DFT results

crystal & space group & case & functional & remark & energy relative to the P6̄m2 ordering with 12% unlike pairs [meV/atom] \\
\hline
chromium molybdenum phosphide CrMoP₂ & P6̄m2 & P6̄m2 ordering, 6% unlike pairs & rev-vdW-DF2 & doubtful: it includes the strain energy of another functional's geometry & 3.447 \\